Computed values

Formula	Symmetry	Case	Functional	Surface energy [J/m2]
Sr₂CuAgAs₂	P6̄m2, no. 187	(112̄4) facet, Sr₂CuAgAs₂-terminated, with Sr₂CuAgAs₂ beneath	r2SCAN	0.76
Ho(TeO₃)Cl	Pnma, no. 62	(101) facet, O-terminated, with Te and Cl beneath	r2SCAN	0.55
La₂NiGa₁₂	P4/nbm, no. 125	(102) facet, Ga-terminated, with 2 Ga, Ga, 2 Ga, Ga, La₂Ni and 2 Ga beneath	r2SCAN	1.08
C13H14Cl2N2Zn	P21/m	(001) surface, ending in 2 H over 2 H and H2Cl	r2SCAN+rVV10	0.14
C16 Zr₂Rh	-	(211) facet, Rh-terminated, with Zr beneath	r2SCAN	1.72
CaNb2O4	Pbcm	(110) surface, ending in 2 Nb over 4 O and Ca	r2SCAN	1.91
WRu₃	Pm3̄m, no. 221	(111) facet, WRu₃-terminated, with WRu₃ beneath	r2SCAN	2.62
BeSnAsP	Cc, no. 9	(010) facet, P-terminated, with Be beneath	r2SCAN	0.93
Ca6FeN5	P63/mcm	(11-22) surface, ending in N (out of Ca2N) over N, half a plane of Fe, Ca, 2 Ca, 2 Ca (out of Ca2N) and N	r2SCAN	1.15
CsCl-type ZrPt	-	(110) facet, ZrPt-terminated, with ZrPt beneath	r2SCAN	1.31
C₁₈H₁₀N₄O₄Zn	P1̄, no. 2	(011̄) facet, terminated by H (out of OH), with H (out of ZnCH), C, C, H, a half layer of C, N, ZnC (out of ZnCH), C, O (out of OH) and N beneath	r2SCAN+rVV10	0.32
SrAuAl₄Ge₂	R3̄m, no. 166	(101̄1) facet, terminated by a half layer of Sr, with Al beneath	r2SCAN	1.05
wilhelmkleinite (ZnFe₂(AsO₄)₂(OH)₂)	-	(010) facet, O-terminated, with FeAsO₃H beneath	r2SCAN+U	0.92
LaCuTeS	P2₁/c, no. 14	(010) facet, S-terminated, with Cu beneath	r2SCAN	0.77
Nb5Ge3	I4/mcm	(100) surface, ending in Nb over Ge	r2SCAN	2.33
ZrRhZn	Cmcm, no. 63	(130) facet, Rh-terminated, with Zr beneath	r2SCAN	1.62
SrCaMgSbP	Cmc21	(100) surface, ending in SrCaMgSbP over SrCaMgSbP	r2SCAN+rVV10	1.01
orthorhombic CuGeO3	Pmma	(001) surface, ending in O over Ge and 2 O	r2SCAN+rVV10	0.39
SrCaSiO₄	P2₁/m, no. 11	(101̄) facet, Ca-terminated, with O beneath	r2SCAN	0.61
Y2Ru2Si2C	C2/m	(20-1) surface, ending in YSi over Ru	r2SCAN	1.33
Cs₂ZnBr₄	Pnma, no. 62	(100) facet, Cs-terminated, with 2 Br, Br, Zn and Cs beneath	r2SCAN+rVV10	0.29
β-V₂O(PO₄)	I4₁/amd, no. 141	(110) facet, terminated by a half layer of V₂O₄, with OP, V₂O₄ and OP beneath	r2SCAN	1.69
Sr₃Se₂S	P3̄m1, no. 164	(101̄1) facet, terminated by a half layer of Sr, with Se, Sr and S beneath	r2SCAN+rVV10	0.80
rock-salt DySb	-	(111) facet, terminated by a half layer of Dy, with Sb beneath	r2SCAN+rVV10	1.66
TaVO₄	P2/c, no. 13	(111) facet, O-terminated, with O and O beneath	r2SCAN+U	1.20
BiSiTe₃	R3̄, no. 148	(0001) facet, terminated by 3 Te, with Si beneath	r2SCAN+rVV10	0.14
Sc₂HfN₂	R3̄m, no. 166	(101̄1) facet, Sc-terminated, with N and Hf beneath	r2SCAN	2.28
YFeCoB₂	I4̄m2, no. 119	(001) facet, terminated by a half layer of Y, with B beneath	r2SCAN	1.96
ordered Hf₀.₇₅Ti₀.₂₅O₂	P1̄, no. 2	(010) facet, terminated by 2 O, with O beneath	r2SCAN	1.53
Ca₂VO₄	Pbam, no. 55	(201) facet, Ca-terminated, with O beneath	r2SCAN+U	0.70
Ba3AlO5	I4/mcm	(001) surface, ending in half a plane of Ba2O over 2 O	r2SCAN	1.09
Ni(VO)₂(PO₄)₂	P2₁/c, no. 14	(101̄) facet, V-terminated, with 2 O beneath	r2SCAN+U	1.22